[scalar-relativistic CCSD(T)] pair of neutral S and Co atoms in vacuum, lowest electronic state found, spin-unrestricted (remark: unlike r2SCAN's): number of spin-up minus spin-down electrons with the atoms 1.3 Å apart = 1
[scalar-relativistic r2SCAN] pair of neutral Mg and Xe atoms in vacuum, lowest electronic state found, spin-unrestricted: number of spin-up minus spin-down electrons with the atoms 0.2 Å apart = 0.00, number of spin-up minus spin-down electrons with the atoms 0.25 Å apart = 0.00, number of spin-up minus spin-down electrons with the atoms 0.3 Å apart = 0.00, number of spin-up minus spin-down electrons with the atoms 0.35 Å apart = 0.00, number of spin-up minus spin-down electrons with the atoms 0.4 Å apart = 2, number of spin-up minus spin-down electrons with the atoms 0.45 Å apart = 4
[scalar-relativistic LDA] pair of neutral Ca and Ge atoms in vacuum, lowest electronic state found, spin-unrestricted (remark: unlike r2SCAN's): number of spin-up minus spin-down electrons with the atoms 0.9 Å apart = 0.00
[scalar-relativistic LDA] pair of neutral Ba and Pt atoms in vacuum, lowest electronic state found, spin-unrestricted (remark: unlike r2SCAN's): number of spin-up minus spin-down electrons with the atoms 0.5 Å apart = 0.00
[scalar-relativistic r2SCAN] an isolated pair of neutral Ni and Zr atoms, lowest electronic state found, spin-unrestricted: number of spin-up minus spin-down electrons with the atoms 0.6 Å apart = 4, number of spin-up minus spin-down electrons with the atoms 0.7 Å apart = 2, number of spin-up minus spin-down electrons with the atoms 0.8 Å apart = 2, number of spin-up minus spin-down electrons with the atoms 0.9 Å apart = 2, number of spin-up minus spin-down electrons with the atoms 1 Å apart = 2, number of spin-up minus spin-down electrons with the atoms 1.3 Å apart = 2
[scalar-relativistic MP2] an isolated pair of neutral Cs atoms, lowest electronic state found, spin-unrestricted (remark: unlike r2SCAN's): number of spin-up minus spin-down electrons with the atoms 0.9 Å apart = 2
[scalar-relativistic CCSD(T)] pair of neutral Mn and Bi atoms in vacuum, lowest electronic state found, spin-unrestricted (remark: less sure, as one determinant describes the pair poorly; unlike r2SCAN's): number of spin-up minus spin-down electrons with the atoms 1.3 Å apart = 0.00
[scalar-relativistic Hartree-Fock] an isolated pair of neutral Mg and Ta atoms, lowest electronic state found, spin-unrestricted (remark: unlike r2SCAN's): number of spin-up minus spin-down electrons with the atoms 1 Å apart = 5, number of spin-up minus spin-down electrons with the atoms 1.4 Å apart = 5, number of spin-up minus spin-down electrons with the atoms 1.5 Å apart = 5, number of spin-up minus spin-down electrons with the atoms 1.6 Å apart = 5, number of spin-up minus spin-down electrons with the atoms 2.4 Å apart = 3
[scalar-relativistic PBE0] pair of neutral Si and P atoms in vacuum, lowest electronic state found, spin-unrestricted (remark: unlike r2SCAN's): number of spin-up minus spin-down electrons with the atoms 0.3 Å apart = 3
[scalar-relativistic ωB97M-V] single gas-phase pair of neutral Hg atoms, lowest electronic state found, spin-unrestricted (remark: unlike r2SCAN's): number of spin-up minus spin-down electrons with the atoms 0.5 Å apart = 2
[scalar-relativistic r2SCAN] pair of neutral V and Mn atoms in vacuum, lowest electronic state found, spin-unrestricted: number of spin-up minus spin-down electrons with the atoms 0.2 Å apart = 4, number of spin-up minus spin-down electrons with the atoms 0.25 Å apart = 0.00, number of spin-up minus spin-down electrons with the atoms 0.3 Å apart = 0.00, number of spin-up minus spin-down electrons with the atoms 0.35 Å apart = 0.00, number of spin-up minus spin-down electrons with the atoms 0.4 Å apart = 2, number of spin-up minus spin-down electrons with the atoms 0.45 Å apart = 2
[scalar-relativistic ωB97M-V] pair of neutral Cs and Re atoms in vacuum, lowest electronic state found, spin-unrestricted (remark: unlike r2SCAN's): number of spin-up minus spin-down electrons with the atoms 1.2 Å apart = 0.00, number of spin-up minus spin-down electrons with the atoms 1.8 Å apart = 2, number of spin-up minus spin-down electrons with the atoms 2 Å apart = 2, number of spin-up minus spin-down electrons with the atoms 2.2 Å apart = 2
[scalar-relativistic LDA] pair of neutral K and Ba atoms in vacuum, lowest electronic state found, spin-unrestricted (remark: unlike r2SCAN's): number of spin-up minus spin-down electrons with the atoms 0.3 Å apart = 3, number of spin-up minus spin-down electrons with the atoms 1.4 Å apart = 1
[scalar-relativistic r2SCAN] an isolated pair of neutral P and Ta atoms, lowest electronic state found, spin-unrestricted: number of spin-up minus spin-down electrons with the atoms 0.6 Å apart = 0.00, number of spin-up minus spin-down electrons with the atoms 0.7 Å apart = 0.00, number of spin-up minus spin-down electrons with the atoms 0.8 Å apart = 0.00, number of spin-up minus spin-down electrons with the atoms 0.9 Å apart = 0.00, number of spin-up minus spin-down electrons with the atoms 1 Å apart = 2, number of spin-up minus spin-down electrons with the atoms 1.1 Å apart = 2
[scalar-relativistic ωB97M-V] pair of neutral C and Os atoms in vacuum, lowest electronic state found, spin-unrestricted (remark: unlike r2SCAN's): number of spin-up minus spin-down electrons with the atoms 1.1 Å apart = 0.00
[scalar-relativistic r2SCAN] an isolated pair of neutral Kr and Hg atoms, lowest electronic state found, spin-unrestricted: number of spin-up minus spin-down electrons with the atoms 0.9 Å apart = 0.00, number of spin-up minus spin-down electrons with the atoms 1 Å apart = 0.00, number of spin-up minus spin-down electrons with the atoms 1.1 Å apart = 0.00, number of spin-up minus spin-down electrons with the atoms 1.2 Å apart = 0.00, number of spin-up minus spin-down electrons with the atoms 1.3 Å apart = 0.00, number of spin-up minus spin-down electrons with the atoms 1.4 Å apart = 0.00